Simulation summary

- Sc<sub>2</sub>ZnGeN<sub>4</sub> (I-4): PET-OMAD-S (machine-learned potential) lowest optical phonon at the zone centre (negative if imaginary) 168.6 cm⁻¹
- SnSi13 (R3m): r2SCAN (remark: doubtful) lattice thermal conductivity along the c axis at 300 K 24.75 W/(m K)
- Ba<sub>2</sub>SrBi<sub>2</sub> (P-3m1): PBEsol bulk modulus 27 GPa
- MgRuIrGe (F-43m): PET-OMat-S (machine-learned potential) lowest optical phonon at the zone centre (negative if imaginary) 145.4 cm⁻¹
- CsNa2BN2 (I4/mmm): HSE06 computed band gap 3.5 eV
- Pb<sub>7</sub>SnTe<sub>8</sub> (P4/mmm): PBEsol (remark: doubtful: the gap is so narrow that the bands may be inverted) hole mass (harmonic mean over directions) 0.064 m_e
- La<sub>3</sub>YLu<sub>2</sub>Se<sub>3</sub>S<sub>3</sub> (Cm): PBEsol lowest optical phonon at the zone centre (negative if imaginary) 75.21 cm⁻¹
- Sr2AuGe (Amm2), on the lattice of Sr2IrGe: HSE06 computed band gap 0.0 eV
- ScInSe<sub>2</sub> (R-3m): r2SCAN (remark: without LO-TO splitting) highest zone-center phonon 269 cm⁻¹
- AuYTe2 (R3m): LDA (VWN) density of states within about 0.2 eV of the Fermi level 0.556 states/eV per atom, mean Fermi velocity 1.530 10⁵ m/s
- BaZn2Sn3 (P6/mmm): PBEsol shear modulus (Hill average) 12.18 GPa, Young's modulus (Hill average) 33.64 GPa, elastic constant C11 62.72 GPa, elastic constant C12 40.75 GPa, elastic constant C13 35.61 GPa, elastic constant C33 75.94 GPa
- MnIn<sub>2</sub> (P4/mmm): HSE03 density of states within about 0.4 eV of the Fermi level 0.401 states/eV per atom, spin polarisation near the Fermi level -15.26 %, highest zone-centre vibration of the computed cell 205.7 cm⁻¹, largest spin moment on one atom 4.227 μB